Simulation summary

We ran r2SCAN on W<sub>3</sub>Nb<sub>5</sub>Li<sub>5</sub>O<sub>24</sub> [R3, no. 146] (remark: without LO-TO splitting) and found that its top optical phonon is 980 cm⁻¹.
We ran r²SCAN+rVV10 on ZnNa<sub>2</sub>Br<sub>4</sub> [I-42m, no. 121] (remark: without LO-TO splitting) and found that its top optical phonon is 220 cm⁻¹.